DFT results

the reaction HF* + O* → OH* + F* on Mo(110) precovered with 6.2 O per nm², 1.12 nm² cell by optB88-vdW//rev-vdW-DF2 (remark: the same calculation in rev-vdW-DF2 missed its lab check on clean surfaces' barriers) => activation energy relative to the separately adsorbed reactants 0.08 eV, activation barrier for the back reaction starting from separately adsorbed products 0.75 eV, ΔETS relative to the clean surface (gas-phase reference for both) 0.31 eV
reaction between adsorbed cyclo[C(C(CH₂)(CH₃))CHCHC(CH₃)CHCH] and adsorbed O that yields adsorbed cyclo[C(C(CH₂)₂)CHCHC(CH₃)CHCH] and OH on Ru(10-15) by rev-vdW-DF2 (remark: this method missed its lab check) => activation energy relative to the separately adsorbed reactants 1.49 eV